DFT results

Q: What does r²SCAN+rVV10 give for a neutral S atom on Si's site in bare Si(001)-2×1 in a supercell containing four dimers (1.18 nm² cell)?
A: The mean length of the S atom's bonds to the host (in the top atomic layer) is 2.34 Å, the mean length of the S atom's bonds to the host (in the second atomic layer) is 2.40 Å, the mean length of the S atom's bonds to the host (in the third atomic layer (between the dimer rows)) is 2.46 Å, the mean length of the S atom's bonds to the host (in the third atomic layer (under a dimer row)) is 2.38 Å and the mean length of the S atom's bonds to the host (in the ninth atomic layer) is 2.44 Å.